Simulation summary

Tl3PS4 (I-43m); r2SCAN+rVV10; heat of formation -0.5 eV atom⁻¹
Y2ZrGe2 (P4/mbm); r2SCAN; heat of formation -0.8 eV atom⁻¹